Simulation summary

[r²SCAN+rVV10] Ba2CaPd4Sb3 (P-4m2): interband part of Im ε(ω) at a photon energy of 0.5 eV = 36, interband part of Im ε(ω) at a photon energy of 0.75 eV = 26, interband part of Im ε(ω) at a photon energy of 1 eV = 16, interband part of Im ε(ω) at a photon energy of 1.25 eV = 13, interband part of Im ε(ω) at a photon energy of 1.5 eV = 18, interband part of Im ε(ω) at a photon energy of 2 eV = 10
[r2SCAN meta-GGA] InNZr3 (C2/m, no. 12): interband part of Im ε(ω) at a photon energy of 3 eV = 15, interband part of Im ε(ω) at a photon energy of 5 eV = 8.7